compound  symmetry  system  method  remark  result
TiPt intermetallic  No. 123  (110) slab, d_slab = 5.9 Å  HSE06  doubtful: it includes the strain energy of another functional's geometry  surface energy 2.34 J/m²
AuCu14Al intermetallic  No. 38  -  HISS  -  density of states within about 0.4 eV of the Fermi level 0.214 states/eV per atom
Hf3Ru2Pd intermetallic  No. 123  (110) slab, d_slab = 9.0 Å  HSE06  doubtful: it includes the strain energy of another functional's geometry  surface energy 2.02 J/m²
Li3Al2GaS6  Cm  -  r2SCAN  -  volume 17.6 Å³ per atom
scandium indium selenide ScIn2Se4  No. 166  -  LDA  doubtful: it includes the strain energy of another functional's geometry  formation energy -0.84 eV per atom
TaMnRuGa intermetallic  No. 216  (110) slab, d_slab = 4.3 Å  PBEsol+DMFT  -  calculated band gap 0.00 eV
MgSc2Co  P4/mmm  Zr substituting for Sc, 1 in 16  r2SCAN  -  net spin moment of the cell 9.193 μB; largest spin moment on one atom 1.481 μB
Sc2PBi  No. 194  (11-20) slab, d_slab = 7.6 Å  HSE06  doubtful: it includes the strain energy of another functional's geometry  surface energy 1.09 J/m²
Sc2ZrZn intermetallic  No. 123  (110) slab, d_slab = 4.5 Å  r2SCAN  -  mean distance to the nearest neighbour 2.792 Å; distance between the film's outermost nuclei 2.223 Å; shortest distance between two atoms 2.740 Å
silver cadmium indium sulfide AgCd2InS4  No. 121  Ti(In), substituted fraction x = 1/5  PBEsol  doubtful: the moment doesn't fit the electron count, so bands are partly filled on this k-mesh  calculated widest gap near the Fermi level 0.832 eV; calculated gap between filled and empty levels 0.000 eV
ScNi2Sb  P63/mmc  -  PET-OMat-S (machine-learned potential)  -  elastic constant C44 52.27 GPa; Poisson's ratio (Hill average) 0.323; longitudinal speed of sound in a polycrystal 5.121 km/s; transverse speed of sound in a polycrystal 2.618 km/s; elastic Debye temperature 346.9 K
RuAl2 intermetallic  No. 139  (101) slab, d_slab = 8.8 Å  PBEsol  -  surface energy 2.47 J/m²
IrPTe  No. 31  -  PBEsol  doubtful: the gap is so narrow that the bands may be inverted  hole mass (harmonic mean over directions) 0.267 m_e
PbSnSSe  No. 10  Se(Sn)^{×} (next to 4 S and 2 Se), 32 atoms per supercell  HSE06  -  calculated gap between filled and empty levels 0.000 eV
ordered Sr2.5Ca0.5Zn2Ga  No. 156  -  AM05  -  density of states within about 0.4 eV of the Fermi level 0.595 states/eV per atom
La6As2P3S  No. 12  -  r2SCAN  -  density of states within about 0.4 eV of the Fermi level 0.220 states/eV per atom